Computed values

Crystal & Space group & System & Method & Result \\
\hline
monoclinic CaPdO$_{3}$ & C2/m & - & r²SCAN & energy of formation -1.54 eV per atom \\
tetragonal PdMn$_{8}$ & I4/mmm & - & GGA-PBEsol & volume 10.9 Å³ per atom \\
Al2B2P3As & P3m1 & - & GGA-PBEsol & volume 16.2 Å³ per atom \\
monoclinic InGaS$_{2}$Se & Cm & biaxial ε$_{∥}$ = +0.75%, (001) plane & vdW-DF-C09 & calculated smallest direct gap 0.495 eV \\